DFT results

Zr3Si2 in P4/mbm
functional: r2SCAN
net magnetic moment μ: 0.00 μB/atom

Cd₂SiTe₂Se₂ in C2, #5
functional: r²SCAN+rVV10
net magnetic moment μ: 0.00 μB/atom

gold (Au) in P3̄c1, #165
functional: r2SCAN
net magnetic moment μ: 0.00 μB/atom

Cu₃GeS₄ in Pmn2₁, #31
functional: r²SCAN+rVV10
net magnetic moment μ: 0.00 μB/atom

GeBrCl in R3m, #160
functional: r2SCAN
net magnetic moment μ: 0.00 μB/atom

Zn₅Se₃Cl₄ in C2/m, #12
functional: HSE06
net magnetic moment μ: 0.00 μB/atom

Ta₂KRbO₆ in Fm3̄m, #225
functional: PBEsol
net magnetic moment μ: 0.00 μB/atom

LiBiS2 in Fd-3m
functional: HSEsol
net magnetic moment μ: 0.00 μB/atom

TlBaP in Pnma, #62
functional: r2SCAN
net magnetic moment μ: 0.00 μB/atom

Cs2MgHg2Te4 in Ibam
functional: r²SCAN+rVV10
net magnetic moment μ: 0.00 μB/atom

Mg2HfN2 in P-3m1
functional: r²SCAN+rVV10
net magnetic moment μ: 0.00 μB/atom

Mo₃FeCa₂O₁₂ in I4₁/a, #88
functional: r2SCAN
net magnetic moment μ: 0.00 μB/atom

NiNb4Te4 in Pbam
functional: r²SCAN+rVV10
remark: the magnetic order is undecided
net magnetic moment μ: 0.00 μB/atom

GaCuSi₂P₄ in I4̄, #82
functional: HSE06
net magnetic moment μ: 0.00 μB/atom

Ti₉Ge₂N₈ in P3̄m1, #164
functional: r2SCAN
net magnetic moment μ: 0.00 μB/atom

Ga2Ti3V2O12 in C2/m
functional: r²SCAN+U
net magnetic moment μ: 0.00 μB/atom

CrNdTeO₆ in P3̄1c, #163
functional: r²SCAN+U
remark: 4f moments left out
net magnetic moment μ: 0.00 μB/atom

yttrium disilicate (Y₂Si₂O₇) in Fd3̄m, #227
functional: r2SCAN
net magnetic moment μ: 0.00 μB/atom

Cd3InSe4 in I-42m
functional: r2SCAN
net magnetic moment μ: 0.00 μB/atom

Ba15SrBi8Al8O48 in R3m
functional: r2SCAN
remark: the magnetic order is undecided
net magnetic moment μ: 0.03 μB/atom

Pt₂K₂Ge in Immm, #71
functional: r2SCAN
net magnetic moment μ: 0.00 μB/atom

MgTe₇ in C2, #5
functional: r2SCAN
net magnetic moment μ: 0.00 μB/atom

GaIn₃Cd₂Ge₂N₈ in P1, #1
functional: r2SCAN
net magnetic moment μ: 0.00 μB/atom

NbAu₃Te₄ in P2/m, #10
functional: r²SCAN+rVV10
net magnetic moment μ: 0.00 μB/atom

PtNi₂Ta in I4/mmm, #139
functional: r2SCAN
net magnetic moment μ: 0.00 μB/atom

Hf₂CeGeO₈ in I4̄2m, #121
functional: HSE06
net magnetic moment μ: 0.00 μB/atom

Cs₄Ba₃BiC₄O₁₂SeF₃ in Pmm2, #25
functional: rev-vdW-DF2
net magnetic moment μ: 0.00 μB/atom

VB₄ in Pnnm, #58
functional: r2SCAN
net magnetic moment μ: 0.00 μB/atom

PbTl₃Hf₈C₄ in R3̄m, #166
functional: r2SCAN
net magnetic moment μ: 0.00 μB/atom

Sc₂O₂Se in P3̄m1, #164
functional: r²SCAN+rVV10
net magnetic moment μ: 0.00 μB/atom

diphosphorus triselenide (P₂Se₃) in P2₁/c, #14
functional: r²SCAN+rVV10
net magnetic moment μ: 0.00 μB/atom

Ca4Sc3N5 in R-3m
functional: r2SCAN
net magnetic moment μ: 0.00 μB/atom